Formula, Space group, Method, B_0 [GPa]
cubic AuZnGe, F4̄3m, HSE06, 92
2H-AuAlO2, P63/mmc, r2SCAN, 196